Simulation summary

The reaction EtI → I* + C2H5* (EtI = iodoethane) on amorphous Al₂O₃ with 7.2×10¹⁴ OH/cm² (cell footprint 1.11 nm²) was studied in rev-vdW-DF2//r2SCAN+rVV10 (remark: r2SCAN+rVV10 missed its lab check on barriers; one patch of a glass that a learned potential made; other bonds change too; the slab has a lower form), where its surface reaction barrier starting from the adsorbed state equals 1.33 eV and its apparent activation energy relative to the separated reactants equals 0.73 eV.